Calculations on the band of the N-C stretch of CH3 bonded to N (mixed with the C-C stretch of CH3 bonded to C; rock of CH3 bonded to C; one mode per cell) at the reacting site after the step Ge-H* + Hf(NEtMe)4 → Ge-NEtMe* + HfH(NEtMe)3 on H-saturated Ge(100)-2×1 (two H per dimer, one on each Ge) (1.3 nm² surface cell) with r2SCAN+rVV10 (remark: not checked against measurements; the product may have lower forms) yield an IR intensity per cell with the field normal to the surface of 10 km/mol. Calculations on the reaction Ni(CH3C(O)CHC(CH2)O)(acac)* → Ni(acac)* + CH3C(O)CHC(CH2)O* on Ni/Si-terminated NiSi(010) (axes b < a < c) (acac: acetylacetonate) with rev-vdW-DF2 (remark: this method puts whole depositions too far uphill) yield a Δ_rE for separately adsorbed species of -0.90 eV. With optB86b-vdW on r2SCAN geometries, we obtain for vacancy-assisted beryllium migration in NbN (P-6m2, hexagonal) (N-site substitutional–vacancy pair, vacancy also on the N site) (remark: the same calculation in r2SCAN missed its lab check) an E_a for diffusion at constant c_v of 2.63 eV. With rev-vdW-DF2//r2SCAN+rVV10, we obtain for the reaction N-H* + Cu(dmap)2 → N-Cu(dmap)* + Hdmap (first ligand exchange; dmap = 1-dimethylamino-2-propoxo) on β-Si3N4(0001) with 6.0 NH2 and 6.0 NH per nm² (1.50 nm² cell) (remark: not checked against measurements) a pre-reaction adsorption energy, negative when bound of -0.77 eV, an E_rxn (separated products vs. separated reactants) of 0.42 eV, an energy of the separated products relative to the separated reactants, at the best site found of 0.09 eV, an E_rxn with the gaseous product still adsorbed, relative to the separated reactants of 0.15 eV and a desorption energy of the gaseous product of 0.27 eV. With DFT (r2SCAN), we obtain for the tungsten-vacancy pair (W_Hf–V_Hf) in monoclinic HfO2 (P21/c, monoclinic) (spin-polarized, total moment 0 μB at charge state 0 and 1 μB at charge state -1) (remark: one charge is never the lowest (negative U); one vibration describes it poorly; such values missed their lab check) a ħΩ (charge 0, 0/-1 configuration coordinate) of 54 meV, a Huang-Rhys parameter for charge state -1, from the relaxed geometry of charge state 0 of 99 and a ħΩ (charge -1, 0/-1 configuration coordinate) of 31 meV. Calculations on a Zn atom (bonded to 4 O; 3.40 Å from the defect) at an O vacancy holding one H (charge -1; as H on metal; the missing O was bonded to 3 In and 1 Zn; nearest metals In at 2.2 Å, In at 2.2 Å, Zn at 2.3 Å, In at 2.3 Å and In at 3.1 Å) in amorphous ternary oxide containing indium and zinc in a mole ratio of 1 to 2 with DFT (r2SCAN) (remark: not checked against measurements; a learned potential made the glass; it may ionize in a larger cell; metals trap two of the electrons, and in HSE06 such forms are almost never as stable as charge +1; without the cell's charged background, about 0.2 eV higher per unit of positive charge; with the core hole its sign may differ) yield an initial-state zinc 1s core-electron binding energy minus its mean value in the film without defects of -0.17 eV and an initial-state Zn 1s core-level binding energy shift relative to the same atom in the defect-free structure of -0.03 eV. Calculations on gaseous ZnEt(NiPr2) (name: (diisopropylamido)(ethyl)zinc) with binary-encounter-Bethe (BEB) theory on G0W0 levels//ωB97X-D3(BJ) (remark: this method missed its lab check) yield a maximum total electron-impact ionization cross section of 29.1 Å². With B3LYP-D4/C-PCM, we obtain for the third transition state in the aqueous cleavage of the B-O bond of B(OH)2-OSi(OH)3 (a cluster model of borosilicate glass) by HF (4 further explicit waters, etchant at 1 mol/L, associative path; at this point: B-O breaks) a B-O bond distance (bond to the leaving group) of 1.916 Å and an imaginary frequency magnitude of 186 cm⁻¹.